## InGa4PAs4 (R3m), at 1 GPa
HSE06 hybrid DFT results
calculated band gap: 0.99 eV

## VInSbF₆ (P3, #143), (0001) in-plane biaxial strain of +1%
LDA+U results
magnetization M: 0.33 μB per atom

## Cd4Zn3S5Te2 (R3m), +0.5% biaxial strain in the (0001) plane
Stillinger-Weber (force field) results
remark: without LO-TO splitting
highest optical phonon frequency at Γ: 428 cm⁻¹

## BeZnPbTe₃ (Cc, #9)
DFT (PBEsol) results
aggregate shear-wave velocity VS: 1.375 km/s
Debye temperature from elastic constants: 149.6 K

## CdZn₃S₃Se (R3m, #160)
r2SCAN meta-GGA results
lowest ω_opt(Γ) (< 0 if imaginary): 41.61 cm⁻¹

## CoTeI (Pmmn, #59), +2.4% axial strain along [100] at fixed cross-section
rVV10 results
lowest ω_opt(Γ) (< 0 if imaginary): 50.93 cm⁻¹

## CdHg₂ZnS₄ (Cm, #8)
Stillinger-Weber (force field) results
remark: without LO-TO splitting
highest optical phonon frequency at Γ: 423 cm⁻¹

## PdSiSO₂ (Pmma, #51), under 4 GPa
DFT (PBEsol) results
density of electronic states g(E) within roughly 0.2 eV on either side of the Fermi level: 0.125 states/eV per atom